First-principles data

clean Cu(111) surface, reaction HfCl4 → HfCl3* + Cl* at a full inhibitor layer of 2,2,6,6-tetramethyl-3,5-heptanedione (enol) (bound by Hthd → C11H19O2* + ½ H2; 1.3 per nm²), 1.48 nm² supercell
functional: r2SCAN+rVV10
remark: an unconfirmed saddle; includes a rearrangement of the surface; the inhibitors move aside, over an unknown barrier
qB(reacting Cu, TS) from Bader charge analysis: 0.11 e
qB(reacting Hf, TS) from Bader charge analysis: 2.41 e
qB(reacting Cl, TS) from Bader charge analysis: -0.62 e